Within r²SCAN, Cu2 Te1 in P-3m1 is found to have a mean atomic volume of 19.6 Å^3/atom.